DFT results

## Mo₂AlC MAX phase (P6₃/mmc)
r2SCAN results
lowest antisite pair formation energy: 1.88 eV

## Mg5 Nb4 O15 (P1)
r2SCAN results
D_calc: 4.61 g/cm3

## Ag3 H2 I3 Si1 (P2₁/m)
HSE06 results
computed VBM–CBM gap: 2.11 eV

## KNaGa2O4 (C2), Zn on Ga's site
derived from HSE06, and from the study of a defect (r2SCAN, against HSE06's band edges, with one trapped carrier's self-interaction removed) results
energy separation between the dopant's acceptor level and the closer band edge: 1.80 eV

## NaBiS2 (C2/c), neutral Bi vacancy
r2SCAN+rVV10 results
remark: unsure
vacancy-induced Δμ_tot: 0.00 Bohr magnetons

## WO2(SO4) (P21/c)
HSE06+D3 results
computed minimum vertical gap between the valence and conduction bands: 3.25 eV
computed energy gap including spin-orbit interaction: 3.19 eV
D_calc: 5.17 g/cm3
energy above the lowest-energy combination of other phases: 26 meV per atom

## Pd2 Sc1 (P6₂22)
r2SCAN+rVV10 results
total magnetic moment per atom: 0.00 μB/atom

## Cu1 O4 Tc1(211) (P4̄3m)
r2SCAN+U+rVV10 results
surface formation energy: 0.50 J m-2

## C4 Sb3 Ta2 Ti4 (P6̄m2)
r2SCAN results
enthalpy of formation: -0.74 eV/atom

## Be1 Sb2(112̄) (C2/c)
r2SCAN+rVV10 results
surface formation energy: 0.78 J m-2

## Ca3 N2 (C2/m)
r2SCAN results
V/N: 16.8 Å³ per atom

## O8 P2 V3 (P4₃32)
r2SCAN results
V/N: 10.3 Å³ per atom

## BaSr3Te2Se2 (P4/nmm), (110) surface
r2SCAN results
surface formation energy: 0.33 J m-2

## NaLaTi2O6 (R32), (10-14) surface
r2SCAN results
surface formation energy: 1.08 J m-2

## Ge1 Pt1 Sr2 (Amm2)
r2SCAN+rVV10 results
elastic shear modulus: 17 GPa
Young's modulus E: 46 GPa

## Mg4Se3S (P-43m)
r2SCAN+rVV10 results
elastic shear modulus: 18 GPa
Young's modulus E: 48 GPa

## Ag1 Cu2 O4 (P2₁)
r2SCAN results
V/N: 11.0 Å³ per atom

## Ni2 Sc1 Zr2(101̄1) (R3̄), spin polarisation off
r2SCAN results
electron work function: 3.80 eV

## Ag1 Al1 Cd2 O4 (I4̄2m)
r2SCAN results
lowest antisite pair formation energy: 0.57 eV

## Ca1 Mg1 Pb1 Te3 (P3m1), H in an interstitial position
the study of a defect in HSE06 (with r2SCAN+rVV10's lattice and size correction) results
donor level below the CBM (HSE06): 1.00 eV
acceptor transition level of the defect above the valence band maximum (HSE06): 0.60 eV
distance of the deepest charge transition level from the closer band edge, calculated with HSE06: 0.60 eV
HSE06 defect formation energy of interstitial hydrogen in the +1 charge state (Fermi level at the VBM, H₂ gas reservoir): 1.41 eV

## Ge5 Se4 Te1 (C2/m)
HSEsol results
V/N: 22.3 Å³ per atom

## H1 O2 Tl1(061) (Cmc2₁)
r2SCAN+rVV10 results
surface formation energy: 0.66 J m-2

## Pr1 S3 Sc1 (Pnma)
r2SCAN results
enthalpy of formation: -2.32 eV/atom

## Mn5In2N5 (I4/mmm)
r2SCAN results
largest site-resolved magnetic moment: 3.39 Bohr magnetons
magnetic polarization J: 0.00 T
absolute value of the spin polarization at E_F: 0.00 %
energy of the lowest non-ferromagnetic order relative to the ferromagnetic state: -94 meV per magnetic atom